DFT results

| Compound | Space group | experiment | Method | Result |
|---|---|---|---|---|
| PrAsO₃ | P2₁/m | - | r2SCAN+rVV10 | ρ_calc 6.43 g cm⁻³; energy relative to competing phases -46 meV per atom |
| BaSrO2 | R-3m | - | r2SCAN+rVV10 | ρ_calc 5.64 g cm⁻³; energy relative to competing phases 22 meV per atom; E_coh 5.38 eV per atom |
| Li₂SiO₃ | Cmc2₁ | density 2.52 g/cm³ | r2SCAN+rVV10 | ρ_calc 2.58 g cm⁻³; energy relative to competing phases -45 meV per atom; E_coh 5.52 eV per atom |
| MgZnNiTi3O9 | P3 | - | r2SCAN+U | ρ_calc 4.71 g cm⁻³; energy relative to competing phases 12 meV per atom |
| Hf6CO2 | P-31m | - | r2SCAN | ρ_calc 13.22 g cm⁻³; energy relative to competing phases 90 meV per atom; E_coh 7.18 eV per atom; Fermi-level density of states 0.72 per eV per atom |
| spinel Rh₂CdO₄ | - | - | r2SCAN | ρ_calc 7.46 g cm⁻³; energy relative to competing phases -53 meV per atom; E_coh 4.36 eV per atom |
| BiAl2Se4 | P4/nnc | - | r2SCAN+rVV10 | ρ_calc 5.09 g cm⁻³; energy relative to competing phases -40 meV per atom; E_coh 3.83 eV per atom |
| NiSnCl6 | P-31c | - | r2SCAN+U+rVV10 | ρ_calc 3.39 g cm⁻³; energy relative to competing phases -33 meV per atom |
| ordered InSb₀.₅P₀.₅ | I-42d | - | r2SCAN+rVV10 | ρ_calc 5.35 g cm⁻³; energy relative to competing phases 22 meV per atom; E_coh 3.16 eV per atom |
| Al₃₁ReSb₈As₂₄ | R3m | - | r2SCAN+rVV10 | ρ_calc 4.06 g cm⁻³; energy relative to competing phases 88 meV per atom; E_coh 3.86 eV per atom |
| FeCrP₂O₈ | P2₁/m | - | r2SCAN+U | ρ_calc 3.73 g cm⁻³; energy relative to competing phases 17 meV per atom |
| Au₂BaGe₂ | I4/mmm | - | r2SCAN | ρ_calc 9.83 g cm⁻³; energy relative to competing phases 14 meV per atom; E_coh 3.85 eV per atom; Fermi-level density of states 0.35 per eV per atom |
| Sc₃BiS₆ | P2₁/m | - | r2SCAN+rVV10 | ρ_calc 4.29 g cm⁻³; energy relative to competing phases 35 meV per atom; E_coh 5.09 eV per atom |
| Bi₂Mn₂Ca | P-3m1 | - | r2SCAN | ρ_calc 6.69 g cm⁻³; energy relative to competing phases -12 meV per atom; E_coh 3.04 eV per atom |
| trirutile-type Li₂GeF₆ | - | - | r2SCAN+rVV10 | ρ_calc 3.73 g cm⁻³; energy relative to competing phases -78 meV per atom; E_coh 4.41 eV per atom |
| PtMgO₃ | R3c | - | r2SCAN | ρ_calc 8.46 g cm⁻³; energy relative to competing phases 21 meV per atom; E_coh 4.76 eV per atom |